Computed values

At the r2SCAN level, RbIO2F2 (Pca21) shows a field gradient Vzz (Rb) of -2.05 ×10²¹ V/m², a field gradient's asymmetry (Rb) of 0.87, a quadrupole coupling size (Rb) of 6.63 MHz, a highest NQR line (Rb) of 3.71 MHz, a field gradient Vzz (I) of -68.0 ×10²¹ V/m² and a field gradient's asymmetry (I) of 0.89.

According to r2SCAN, Y₃Ni₂Cu₄ (C2/m, no. 12) has a field gradient Vzz (Ni) of 3.70 ×10²¹ V/m², a field gradient's asymmetry (Ni) of 0.28, a quadrupole coupling size (Ni) of 14.5 MHz and a highest NQR line (Ni) of 7.33 MHz.

According to r2SCAN, Na2CeCrSe4 (P2/m) has a field gradient Vzz (Cr) of -1.59 ×10²¹ V/m², a field gradient's asymmetry (Cr) of 0.33, a quadrupole coupling size (Cr) of 5.78 MHz and a highest NQR line (Cr) of 2.94 MHz.

According to r2SCAN, HfSnGe₂O₇ (C2, no. 5) has a field gradient Vzz (Ge) of 4.52 ×10²¹ V/m², a field gradient's asymmetry (Ge) of 0.38, a quadrupole coupling size (Ge) of 21.4 MHz and a highest NQR line (Ge) of 3.52 MHz.

At the r2SCAN+rVV10 level, CsVSeS₂ (P-1, no. 2) shows a field gradient Vzz (Cs) of -5.29 ×10²¹ V/m², a field gradient's asymmetry (Cs) of 0.84, a quadrupole coupling size (Cs) of 0.438 MHz, a highest NQR line (Cs) of 0.087 MHz, a field gradient Vzz (V) of -5.13 ×10²¹ V/m² and a field gradient's asymmetry (V) of 0.30.

At the r2SCAN level, RbPbRhF6 (Imma) shows a field gradient Vzz (Rb) of 3.41 ×10²¹ V/m², a field gradient's asymmetry (Rb) of 0.26, a quadrupole coupling size (Rb) of 11.0 MHz, a highest NQR line (Rb) of 5.57 MHz, a field gradient Vzz (Pb) of -18.5 ×10²¹ V/m² and a field gradient's asymmetry (Pb) of 0.84.

According to r2SCAN, UReC₂ (Pnma, no. 62) has a field gradient Vzz (Re) of 22.9 ×10²¹ V/m², a field gradient's asymmetry (Re) of 0.61, a quadrupole coupling size (Re) of 1073 MHz and a highest NQR line (Re) of 303 MHz.

At the r2SCAN level, RhPd3B2 (Pm) shows a field gradient Vzz (Rh) of 1.44 ×10²¹ V/m² and a field gradient's asymmetry (Rh) of 0.42.

According to r2SCAN, ZrTi₂Ni (Cmcm, no. 63) has a field gradient Vzz (Zr) of -5.72 ×10²¹ V/m², a field gradient's asymmetry (Zr) of 0.39, a quadrupole coupling size (Zr) of 24.3 MHz, a highest NQR line (Zr) of 7.10 MHz, a field gradient Vzz (Ti) of 3.49 ×10²¹ V/m² and a field gradient's asymmetry (Ti) of 0.57.

According to r2SCAN, Ca₂NF (I4₁/amd, no. 141) has a field gradient Vzz (Ca) of -6.72 ×10²¹ V/m², a field gradient's asymmetry (Ca) of 0.63, a quadrupole coupling size (Ca) of 6.63 MHz, a highest NQR line (Ca) of 1.36 MHz, a field gradient Vzz (N) of -0.89 ×10²¹ V/m² and a field gradient's asymmetry (N) of 0.00.

According to r2SCAN, LaRh3SiB (Cmcm) has a field gradient Vzz (B) of 0.66 ×10²¹ V/m², a field gradient's asymmetry (B) of 0.17, a quadrupole coupling size (B) of 0.651 MHz and a highest NQR line (B) of 0.327 MHz.

At the r2SCAN level, Pd₄CuSb₂ (P4/mmm, no. 123) shows a field gradient Vzz (Pd) of 2.34 ×10²¹ V/m², a field gradient's asymmetry (Pd) of 0.37, a quadrupole coupling size (Pd) of 37.4 MHz, a highest NQR line (Pd) of 10.9 MHz, a field gradient Vzz (Cu) of 0.52 ×10²¹ V/m² and a field gradient's asymmetry (Cu) of 0.00.